Computed values

r2SCAN meta-GGA predicts that Cu at a Σ = 7 (0001) twist boundary in hcp Ru (Ru-site substitution, d = 1.1 Å from the GB plane, GB area per solute 1.33 nm²) (remark: this method missed its lab check) has an E_seg vs. substitutional solute in bulk Ru (E_seg < 0: segregation favored) of -0.46 eV.